Calculated properties

Task: estimate the rev-vdW-DF2 result for the reaction NiCp(NO)* → Ni(Cp)* + NO* on Al/Ni-terminated NiAl(110).
Answer: stretched Ni-N bond length in the TS geometry (bond breaking) 2.65 Å, abs(ν_imag) at the TS, rigid slab 150 cm-1, q_ads(TS), net Bader charge -1.87 e and zero-point energy correction to the forward activation energy -0.05 eV

Task: estimate the PBE0-D3(BJ) result for the gas-phase reaction Ca(OiPr)2 → Ca(OH)(OiPr) + propene.
Answer: imaginary frequency of the transition state (absolute value) 681 cm-1, TS C-H bond distance (cleaving bond) 1.701 Å, TS O-C bond distance (cleaving bond) 1.574 Å and internuclear distance of the partially formed O-H bond in the activated complex 1.062 Å